Simulation summary

DD-PBE0 on HSE06 geometries gives a Tc-on-Zr substitution (Tc_Zr) in monoclinic ZrO2 (P21/c) (charge +2, spin 1/2, about C1 symmetry, nucleus: Zr with 7 O at 2.04 to 2.27 Å, 3.44 Å from the atom with the most spin) (remark: hardly checked against measurements for such a metal; the isotropic part is numerically unsure by about 3 MHz; the isotropic part lacks core polarization) an isotropic ⁹¹Zr hyperfine coupling a of -14.2 MHz.
DD-PBE0 on HSE06 geometries gives a Ta-on-Hf substitution neighboring a Mg-on-Hf substitution (Ta_Hf–Mg_Hf) in ordered Hf0.5Zr0.5O2 (Pc) (polar orthorhombic phase, Hf and Zr in alternate (001) planes, charge -2, spin 1/2, about C1 symmetry, nucleus: Zr with 7 O at 2.04 to 2.27 Å, 3.41 Å from the atom with the most spin) (remark: hardly checked against measurements for such a metal; the isotropic part is numerically unsure by about 3 MHz; the isotropic part lacks core polarization) an isotropic ⁹¹Zr hyperfine coupling a of -9.21 MHz.